According to PBEsol on r2SCAN+rVV10 geometries, a free-standing (111) film of 5 cation layers cut from polar orthorhombic (Pca21) Hf0.5Zr0.5O2 (polar axis c, Hf and Zr in alternate planes, with 3 H2O taken up on each face and 1 × (H⁺ taken off on the positive face and H⁺ added on the negative face) per 45 Å² cell) (remark: not checked against measurements) has a surface energy (mean of both faces, relative to the crystal and free H2O at 0 K) of -0.06 J/m2, an energy relative to the bulk monoclinic (P21/c) phase and free H2O at 0 K of 37.0 meV per cation, an energy of the crystal that it was cut from relative to the bulk monoclinic (P21/c) phase of 55.2 meV per cation and an energy change from the bare film (per cell, taking up H2O, negative if favorable) of -8.015 eV. At the PBEsol on r2SCAN+rVV10 geometries level, a polar o-phase (Pca21) HfO2 (111) film with 4 layers of metal ions and vacuum on both sides (spontaneous polarization along c, (1×2) supercell, 1 O²⁻/90 Å² shifted from the − face to the + face) (remark: not checked against measurements) shows a surface energy (mean of both faces) of 1.34 J/m2, an energy relative to the bulk monoclinic (P21/c) phase of 529.1 meV per cation, an energy of the crystal that it was cut from relative to the bulk monoclinic (P21/c) phase of 60.0 meV per cation, an energy change from the bare film (per pair of charges put on the faces, negative if favorable) of -0.529 eV and a vacuum level at the polarization's positive face minus that at its negative face of 0.33 eV. According to r2SCAN+rVV10, a polar o-phase (Pca21) ZrO2 (111) film with 5 layers of metal ions and vacuum on both sides (polar axis c, in-plane lattice relaxed, with areas as cut, with 1 × (OH⁻ added on the positive face and H⁺ added on the negative face) per 46 Å² cell) (remark: not checked against measurements) has a surface energy (mean of both faces, relative to the crystal and free H2O at 0 K) of 1.10 J/m2, an energy relative to the bulk monoclinic (P21/c) phase and free H2O at 0 K of 348.1 meV per cation, an energy of the crystal that it was cut from relative to the bulk monoclinic (P21/c) phase of 34.8 meV per cation and an energy change from the bare film (per pair of charges put on the faces, taking up H2O, negative if favorable) of -2.630 eV. According to r2SCAN on r2SCAN+rVV10 geometries, a free-standing (0001) film of 8 cation layers cut from α (corundum, R-3c) Al2O3 (indexed on a 4.8 × 4.8 × 13.0 Å cell, with 1 × (O added as a peroxide) on each face per 20 Å² cell) (remark: not checked against measurements) has a surface energy (mean of both faces, relative to the crystal and free O2 at 0 K) of 2.59 J/m2, an energy relative to the bulk α (corundum, R-3c) phase and free O2 at 0 K of 394.4 meV per cation, an energy change from the bare film (per O added as a peroxide, taking up O2, negative if favorable) of 0.816 eV and a magnitude of the difference between its faces' vacuum levels of 0.00 eV. At the PBEsol on r2SCAN+rVV10 geometries level, a self-standing TiO2(210) film of 2 cationic layers derived from the bulk brookite structure (clean slab, indexed to a 9.2 × 5.4 × 5.1 Å bulk cell) (remark: not checked against measurements) shows a surface energy (mean of both faces) of 0.68 J/m2 and a magnitude of the difference between its faces' vacuum levels of 0.00 eV. At the one-shot HSE06 on r2SCAN+rVV10 orbitals and geometries level, a free-standing (11-20) film of 10 cation layers cut from wurtzite (P63mc) ZnO (with 1 HCl taken up on each face per 29 Å² cell) (remark: not checked against measurements) shows a surface energy (mean of both faces, relative to the crystal and free HCl at 0 K) of 0.07 J/m2, an energy relative to the bulk wurtzite (P63mc) phase and free HCl at 0 K of 13.5 meV per cation and an energy change from the bare film (per HCl taken up, negative if favorable) of -1.753 eV. According to r2SCAN+rVV10, a free-standing (100) film of 6 cation layers cut from α-PbO2-type (Pbcn) GeO2 (indexed on a 4.3 × 5.3 × 4.8 Å cell, bare) (remark: not checked against measurements) has a surface energy (mean of both faces) of 2.10 J/m2, an energy relative to the bulk rutile (P42/mnm) phase of 655.5 meV per cation, an energy of the crystal that it was cut from relative to the bulk rutile (P42/mnm) phase of 99.7 meV per cation and a magnitude of the difference between its faces' vacuum levels of 0.01 eV. According to PBEsol on r2SCAN+rVV10 geometries, a free-standing (100) film of 6 cation layers cut from body-centred tetragonal (P42/mnm) GaN (Miller indices referred to a 5.5 × 5.5 × 3.2 Å cell, 2×1 surface cell, 2 HF adsorbed per 35 Å² cell on each surface) (remark: not checked against measurements) has a surface energy (mean of both faces, relative to the crystal and free HF at 0 K) of -0.66 J/m2, an energy relative to the bulk wurtzite (P63mc) phase and free HF at 0 K of -4.9 meV per cation, an energy of the crystal that it was cut from relative to the bulk wurtzite (P63mc) phase of 114.1 meV per cation and an energy change from the bare film (per HF taken up, negative if favorable) of -2.031 eV. According to optB88-vdW//rev-vdW-DF2, the (100) surface of Mo3Si in Pm-3n (outer planes as cut: Mo2Si/Mo/Mo2Si/Mo at depths of 0.0/1.2/2.4/3.7 Å) (remark: not checked against measurements) has a surface energy (at mid-range chemical potentials) of 2.42 J/m2. At the LDA on rescaled PBEsol geometries level, the (553) CoSi2 surface (fluorite-type, no reconstruction, stepped surface with (111) terraces ending in a full Si-Co-Si layer, edge termination ranked second in stability by PBEsol at the midpoint of the chemical potential range, minimum coordination number 4 (on Si), 1 extra Si atom per period with respect to the crystal and its terraces) (remark: not checked against measurements) shows a surface energy (chemical potentials midway between the pure elements' limits) of 2.16 J/m2. At the one-shot HSE06 on r2SCAN+rVV10 orbitals and geometries level, a β-Ga2O3 film (C2/m phase, (100) orientation, free-standing, 6 cation layers) (indexed on a 12.2 × 3.0 × 5.8 Å cell, 2×1 cell, with 2 × (O replaced by NH) on each face per 35 Å² cell) (remark: not checked against measurements) shows a surface energy (mean of both faces, relative to the crystal and free NH3 and H2O at 0 K) of 0.86 J/m2, an energy relative to the bulk β (C2/m) phase and free NH3 and H2O at 0 K of 158.8 meV per cation and an energy change from the bare film (per O replaced by NH, taking up NH3 and giving off H2O, negative if favorable) of 0.359 eV. At the rev-vdW-DF2 level, the (101) NiSi surface in Pnma, no. 62 (outer planes as cut: Si/Si/Si/Si at depths of 0.0/0.6/1.4/2.0 Å, axes: 5.2 × 3.4 × 5.6 Å) (remark: not checked against measurements) shows a surface energy (at mid-range chemical potentials) of 2.39 J/m2, a surface energy (Si-poor limit) of 2.61 J/m2 and a surface energy (Si-rich limit) of 2.16 J/m2. According to LDA on r2SCAN+rVV10 geometries, a freestanding (110)-oriented film of rocksalt AlN (Fm-3m, 12 cation layers thick) (zero adsorbate coverage) (remark: not checked against measurements) has a surface energy (mean of both faces) of 3.59 J/m2, an energy relative to the bulk wurtzite (P63mc) phase of 617.1 meV per cation, an energy of the crystal that it was cut from relative to the bulk wurtzite (P63mc) phase of 188.1 meV per cation and a magnitude of the difference between its faces' vacuum levels of 0.00 eV. According to r2SCAN+rVV10//rev-vdW-DF2, the (110) TiSi2 surface in Fddd, no. 70 (outer planes as cut: Ti2/Si2/Si2/Ti2 at depths of 0.0/0.7/1.4/2.1 Å, axes: 4.8 × 8.3 × 8.5 Å) (remark: not checked against measurements) has a surface energy (at mid-range chemical potentials) of 2.88 J/m2. According to r2SCAN+rVV10 on rescaled PBEsol geometries, the (4 4 -1) free surface of AlNi in Pm-3m, no. 221 (vicinal of (110), no reconstruction, 2nd-lowest-energy step termination at mid-range μ in PBEsol, lowest CN = 7 (Ni), Al step excess of −0.5 atoms per period over bulk and terrace contributions) (remark: not checked against measurements) has a surface energy (chemical potentials midway between the pure elements' limits) of 2.31 J/m2. According to r2SCAN+rVV10 on rescaled PBEsol geometries, the (332) ScAl3 surface (L12 structure, unreconstructed, vicinal to (111), second lowest-energy edge termination in PBEsol at midway chemical potentials, whose least coordinated atom is Sc with 7 neighbours, with 0.33 more Sc atoms per period than the crystal and its terraces would have) (remark: not checked against measurements) has a surface energy (chemical potentials midway between the pure elements' limits) of 1.63 J/m2. At the r2SCAN+rVV10 level, a free-standing rutile (P42/mnm) SnO2(101) slab with 6 cation layers (1 HF adsorbed on each surface per 27 Å² cell) (remark: not checked against measurements) shows a surface energy (mean of both faces, relative to the crystal and free HF at 0 K) of 0.59 J/m2, an energy relative to the bulk rutile (P42/mnm) phase and free HF at 0 K of 166.9 meV per cation and an energy change from the bare film (per HF taken up, negative if favorable) of -2.277 eV.